Calculated properties

a free-standing (001) film of 6 cation layers cut from polar orthorhombic (Pca21) HfO2, polar axis c, with 2 HCl taken up on each face per 26 Å² cell, faces named by its polarization as cut / r2SCAN+rVV10 (remark: not checked against measurements; the film left that phase as it relaxed, and what it became depends on the search) / mean Bader charge of the cations in cation layer 1 from the face the polarization points toward 2.61 e / mean Bader charge of the cations in cation layer 2 from the face the polarization points toward 2.65 e / mean Bader charge of the cations in cation layer 3 from the face the polarization points toward 2.65 e / mean Bader charge of the cations in cation layer 4 from the face the polarization points toward 2.65 e / mean Bader charge of the cations in cation layer 5 from the face the polarization points toward 2.65 e / mean Bader charge of the cations in cation layer 6 from the face the polarization points toward 2.61 e